Simulation summary

crystal	symmetry	method	result
V$_{5}$Mo$_{4}$Pd	P4/mmm	r2SCAN	interband part of Im ε(ω) at a photon energy of 0.5 eV 123; interband part of Im ε(ω) at a photon energy of 0.75 eV 84; interband part of Im ε(ω) at a photon energy of 1 eV 69; interband part of Im ε(ω) at a photon energy of 1.25 eV 52; interband part of Im ε(ω) at a photon energy of 1.5 eV 37; interband part of Im ε(ω) at a photon energy of 2 eV 27
Sc2PdGa2	C2/m	r2SCAN	interband part of Im ε(ω) at a photon energy of 3 eV 10; interband part of Im ε(ω) at a photon energy of 5 eV 10
LaRh6Ge3As	P-6m2	r2SCAN	interband part of Im ε(ω) at a photon energy of 0.5 eV 36; interband part of Im ε(ω) at a photon energy of 0.75 eV 36; interband part of Im ε(ω) at a photon energy of 1 eV 27; interband part of Im ε(ω) at a photon energy of 1.25 eV 19; interband part of Im ε(ω) at a photon energy of 1.5 eV 26; interband part of Im ε(ω) at a photon energy of 2 eV 22
Hf$_{6}$NbZn$_{5}$	Immm	r2SCAN	interband part of Im ε(ω) at a photon energy of 0.5 eV 57; interband part of Im ε(ω) at a photon energy of 0.75 eV 27; interband part of Im ε(ω) at a photon energy of 1 eV 24; interband part of Im ε(ω) at a photon energy of 1.25 eV 27; interband part of Im ε(ω) at a photon energy of 1.5 eV 29; interband part of Im ε(ω) at a photon energy of 2 eV 23
Sc4P3	I-43d	r2SCAN	interband part of Im ε(ω) at a photon energy of 3 eV 11; interband part of Im ε(ω) at a photon energy of 5 eV 9.3
TbRhSb	Pnma	r2SCAN	interband part of Im ε(ω) at a photon energy of 0.5 eV 28; interband part of Im ε(ω) at a photon energy of 0.75 eV 15; interband part of Im ε(ω) at a photon energy of 1 eV 12; interband part of Im ε(ω) at a photon energy of 1.25 eV 17; interband part of Im ε(ω) at a photon energy of 1.5 eV 14; interband part of Im ε(ω) at a photon energy of 2 eV 12
CoCrN$_{2}$	I-42d	r2SCAN	interband part of Im ε(ω) at a photon energy of 0.5 eV 17; interband part of Im ε(ω) at a photon energy of 0.75 eV 20; interband part of Im ε(ω) at a photon energy of 1 eV 27; interband part of Im ε(ω) at a photon energy of 1.25 eV 33; interband part of Im ε(ω) at a photon energy of 1.5 eV 24; interband part of Im ε(ω) at a photon energy of 2 eV 14
LaCu$_{2}$Zn	R3m	r2SCAN	interband part of Im ε(ω) at a photon energy of 3 eV 8.5; interband part of Im ε(ω) at a photon energy of 5 eV 8.1
La$_{8}$AuGa$_{2}$	C2/m	r2SCAN	interband part of Im ε(ω) at a photon energy of 3 eV 10; interband part of Im ε(ω) at a photon energy of 5 eV 5.0
V$_{2}$Co$_{2}$Rh	P4/mbm	r2SCAN	interband part of Im ε(ω) at a photon energy of 3 eV 31; interband part of Im ε(ω) at a photon energy of 5 eV 8.6
SrAg2Sb2	I4/mmm	r2SCAN+rVV10	interband part of Im ε(ω) at a photon energy of 0.5 eV 14; interband part of Im ε(ω) at a photon energy of 0.75 eV 15; interband part of Im ε(ω) at a photon energy of 1 eV 17; interband part of Im ε(ω) at a photon energy of 1.25 eV 17; interband part of Im ε(ω) at a photon energy of 1.5 eV 20; interband part of Im ε(ω) at a photon energy of 2 eV 9.7
TiPt$_{8}$Zn$_{2}$	C2/m	r2SCAN	interband part of Im ε(ω) at a photon energy of 0.5 eV 81; interband part of Im ε(ω) at a photon energy of 0.75 eV 62; interband part of Im ε(ω) at a photon energy of 1 eV 51; interband part of Im ε(ω) at a photon energy of 1.25 eV 47; interband part of Im ε(ω) at a photon energy of 1.5 eV 38; interband part of Im ε(ω) at a photon energy of 2 eV 34
Sc5Se6	C2/m	r2SCAN	interband part of Im ε(ω) at a photon energy of 0.5 eV 16; interband part of Im ε(ω) at a photon energy of 0.75 eV 16; interband part of Im ε(ω) at a photon energy of 1 eV 5.0; interband part of Im ε(ω) at a photon energy of 1.25 eV 2.4; interband part of Im ε(ω) at a photon energy of 1.5 eV 1.7; interband part of Im ε(ω) at a photon energy of 2 eV 1.3
BaCuZnGa	R3m	r2SCAN	interband part of Im ε(ω) at a photon energy of 3 eV 7.7; interband part of Im ε(ω) at a photon energy of 5 eV 5.0
Y$_{2}$PdSe	Cmcm	r2SCAN	interband part of Im ε(ω) at a photon energy of 0.5 eV 63; interband part of Im ε(ω) at a photon energy of 0.75 eV 33; interband part of Im ε(ω) at a photon energy of 1 eV 17; interband part of Im ε(ω) at a photon energy of 1.25 eV 12; interband part of Im ε(ω) at a photon energy of 1.5 eV 11; interband part of Im ε(ω) at a photon energy of 2 eV 9.4
Sr$_{2}$ZnAl	Amm2	r2SCAN	interband part of Im ε(ω) at a photon energy of 0.5 eV 41; interband part of Im ε(ω) at a photon energy of 0.75 eV 20; interband part of Im ε(ω) at a photon energy of 1 eV 16; interband part of Im ε(ω) at a photon energy of 1.25 eV 17; interband part of Im ε(ω) at a photon energy of 1.5 eV 17; interband part of Im ε(ω) at a photon energy of 2 eV 9.3